monoclinic In₅AlGa₆Zn₄ (C2/m)
functional: PBEsol
remark: doubtful: the cell and its end members may not have kept one structure
formation energy referenced to the Immm phases of Zn₂Ga₃Al₃ and Zn₂Ga₃In₃: 20.41 meV per atom